compound  symmetry  theory  mean distance from the Co site to its 10 nearest neighbours [Å]
PtCo2NiSi4  Pm  DFT (PBE)  2.504